Computed values

| Crystal | Method | Remark | Thermochemical onset at 0 K [eV] |
|---|---|---|---|
| the gas-phase dissociative ionization e⁻ + TiF2Cl2 → TiFCl2 + F⁺ + 2 e⁻ | PBE0-D3(BJ)//ωB97X-D3(BJ) | not checked against measurements | 22.81 |